Simulation summary

1. cubic In2O3, In vacancy defect neighboring an O vacancy defect (Vac_In–Vac_O), In site with O coordination number 6 and average bond distance 2.19 Å, supercell moment 1 μB for charge 0, 0 μB for charge -1: r²SCAN (remark: one charge is never the lowest (negative U); such energies were too low in their lab check) vertical photoionization energy (electron release from charge -1) 1.44 eV
2. the gas-phase protolysis Mo(CH2CHCH2)4 + CH3OH → Mo(CH2CHCH2)3(CH3O) + CH3CHCH2: PW6B95-D3(BJ)//ωB97X-D3(BJ) (remark: the same calculation in ωB97M-V missed its lab check on activation energies) activation enthalpy at 298 K (from separated reactants, singlet path) 68.6 kJ/mol
3. reaction Pt(CH3)2(CO)2(g) + 3 O3(g) → Pt(s) + 5/2 CO2(g) + 3 O2(g) + 3/2 CH4(g): CCSD(T) with measured sublimation enthalpies reaction enthalpy at 298 K -13.50 eV
4. a shorted capacitor of polar (Pca21) Hf0.5Zr0.5O2 (001) between Si-ended CoSi2(001) electrodes, 8 cation planes thick, ordered alloy, fluorite-type CoSi2 strained to fit the film, abrupt single-domain model, polarization counted from cubic fluorite, with 1/2 O added and 1/2 H added for each outermost cation at its top interface, polarized away from the top interface: RPBE on r2SCAN+rVV10 geometries (remark: not checked against measurements; the electrode is strained by up to 5.1%; an electrode reconstructed) out-of-plane electric field in the film (negative if it opposes the polarization) -4.1 MV/cm
5. first transition structure for scission of the Hf-O bond of Hf(OH)F2-OHf(OH)3, a molecular model of HfO2, by the F⁻ ion in water, 3 further explicit waters, etchant at 1 mol/L, a path on which the metal first binds the new group; at this point: Hf-F forms: ωB97M-V/SMD//B3LYP-D4 Hf-O Wiberg bond order (bond to the leaving group) 0.51, intrinsic atomic orbital charge on the central Hf 1.87 e, intrinsic atomic orbital charge on the leaving O -0.82 e, Hf-F Wiberg bond order (forming bond) 0.04
6. the third transition state in the aqueous cleavage of the Si-O bond of SiF3-OSi(OH)3 (a cluster model of SiO2) by HF2⁻, no further explicit waters, etchant at 1 mol/L, associative path; at this point: Si-O breaks: B3LYP-D4/C-PCM Si-O distance (bond to the leaving group) 3.041 Å, magnitude of the imaginary frequency 54 cm-1
7. rutile SnO2, clean (110) surface, ordered monolayer of the phosphonic acid C7H9O3P (R-PO(OH)2 → RPO3H* + H*, R = benzyl, H* on a surface anion): BEEF-vdW on rev-vdW-DF2 geometries (remark: this kind of calculation missed its lab check; sensitive to the slab's thickness; at one density or more, not every molecule is bonded to the surface; at one density or more, a proton has passed between the heads, so the equation gives their average form; at one density or more, protons moved, so the layer isn't quite the equation's product) packing density with the lowest energy per molecule (out of 2.33, 3.11 and 4.66) 2.33 molecules/nm²
8. Ru(0001) with a quarter monolayer of atomic oxygen adsorbed at hcp hollows in a (2×2) arrangement, C atom (bonded to O and 2 C; one of 2 alike) of intact adsorbed 2,2,6,6-tetramethyl-3,5-heptanedione (enol), adsorption density 0.57 nm⁻²: r2SCAN on r2SCAN+rVV10 geometries Bader charge of C (ground state) 0.80 e, Bader charge of C (with the core hole, counting its charge) -0.37 e, adsorbate's gain of Bader electrons with the core hole (which overstates the charge transfer) 0.97